First-principles data

Formula & Space group & Case & Theory & Sharvin conductance per unit area through the (111) plane [×10¹⁵ S/m²] \\
\hline
LuCd$_{3}$ & Cmcm, no. 63 & r2SCAN structure, axes c < a < b & HSE & 0.529 \\